First-principles data

[DFT (PBEsol)] Ga2NP (P3m1): atomic volume = 15.5 Å3/atom
[DFT (PBEsol)] LaBi2Pb (P4/mmm): near-Fermi-level density of states (DOS, window half-width ≈ 0.4 eV) = 0.612 states/eV per atom, maximum phonon frequency at Γ (simulation cell) = 110.2 cm⁻¹